First-principles data

Crystal  Symmetry  System  Theory  Remark  Result
InGaZnO₄  P2/m  Li_Zn–Fᵢ center, ordered mixed crystal  PBE0  Li_Zn–F_i(+2) can rearrange into a lower defect; Li_Zn–F_i can rearrange into a lower defect; F_i(+1) can rearrange into a lower defect; F_i can rearrange into a lower defect  binding energy of the complex for (Li_Zn-Fᵢ)•• from Li_Zn• + Fᵢ• (energy cost of separating the pair) 0.35 eV
rutile GeO₂  P4₂/mnm  As_Ge–Hᵢ center  HSE06 hybrid DFT  -  binding energy of the complex for p-type limit, EF = Ev (energy cost of separating the pair) -0.37 eV; binding energy of the complex for EF = Ev + Eg/2 (energy cost of separating the pair) -0.37 eV; binding energy of the complex for n-type limit, EF = Ec (energy cost of separating the pair) 0.86 eV; binding energy of the complex for neutral defects (energy cost of separating the pair) 1.12 eV
alpha-quartz SiO₂  -  Ge_Si–N_O center  r2SCAN meta-GGA  -  binding energy of the complex for (Ge_Si-N_O)× from Ge_Si× + N_O× (energy cost of separating the pair) 0.32 eV
CaF₂  Fm-3m  Na_Ca–O_F center  r2SCAN meta-GGA  the host may rearrange around Na_Ca–O_F(+1); the host may rearrange around O_F(+1)  binding energy of the complex for (Na_Ca-O_F)• from Na_Ca× + O_F• (energy cost of separating the pair) 1.37 eV
polar orthorhombic HfO₂  Pca2₁  Hᵢ–Hᵢ center  r2SCAN meta-GGA  -  binding energy of the complex for (Hᵢ-Hᵢ)•• from Hᵢ• + Hᵢ• (energy cost of separating the pair) -0.10 eV; binding energy of the complex for (Hᵢ-Hᵢ)× from Hᵢ′ + Hᵢ• (energy cost of separating the pair) 0.40 eV; binding energy of the complex for (Hᵢ-Hᵢ)′′ from Hᵢ′ + Hᵢ′ (energy cost of separating the pair) 0.33 eV
α-Al₂O₃  R-3c  Mg_Al–Cuᵢ center  PBE0  Mg_Al–Cu_i(+2) can rearrange into a lower defect; Mg_Al–Cu_i can rearrange into a lower defect  binding energy of the complex for (Mg_Al-Cuᵢ)•• from Mg_Al′ + Cuᵢ••• (energy cost of separating the pair) 1.58 eV
zircon-type HfSiO₄  -  B_Si–P_Si center  HSE06 hybrid DFT  -  binding energy of the complex for (B_Si-P_Si)•• from B_Si• + P_Si• (energy cost of separating the pair) -0.23 eV; binding energy of the complex for (B_Si-P_Si)• from B_Si× + P_Si• (energy cost of separating the pair) 0.05 eV; binding energy of the complex for (B_Si-P_Si)× from B_Si′ + P_Si• (energy cost of separating the pair) 0.27 eV; binding energy of the complex for (B_Si-P_Si)′′ from B_Si′ + P_Si′ (energy cost of separating the pair) -0.22 eV
wurtzite AlN  -  Ga_Al–V_Al center  PBE0  Ga_Al–v_Al can rearrange into a lower defect; v_Al can rearrange into a lower defect  binding energy of the complex for (Ga_Al-V_Al)• from Ga_Al× + V_Al• (energy cost of separating the pair) 0.01 eV; binding energy of the complex for (Ga_Al-V_Al)× from Ga_Al× + V_Al× (energy cost of separating the pair) 0.01 eV; binding energy of the complex for (Ga_Al-V_Al)′ from Ga_Al× + V_Al′ (energy cost of separating the pair) 0.04 eV; binding energy of the complex for (Ga_Al-V_Al)′′ from Ga_Al× + V_Al′′ (energy cost of separating the pair) 0.02 eV; binding energy of the complex for (Ga_Al-V_Al)′′′ from Ga_Al× + V_Al′′′ (energy cost of separating the pair) 0.00 eV